First-principles data

Formula, Space group, Theory, Calculated direct band gap [eV]
orthorhombic strontium tin telluride SrSn2Te3, Immm, HSEsol, 1.065